DFT results

| Formula | Space group | Theory | Remark | Relative total energy (P63/mmc phase taken as zero) [meV atom⁻¹] |
|---|---|---|---|---|
| BN | Fmm2 | DFT-LDA | doubtful: it includes the strain energy of another functional's geometry | 0.15 |